Calculated properties

Crystal	Symmetry	Functional	Remark	Energy of mixing from Ca6Zn5Sn and Li6Zn5Sn in the Immm structure [meV/atom]
SnZn5Ca3Li3	Imm2	SG4	doubtful: the cell and its end members may not have kept one structure	57.64
Li5CaZn5Sn	Cm	SG4	doubtful: the cell and its end members may not have kept one structure	40.55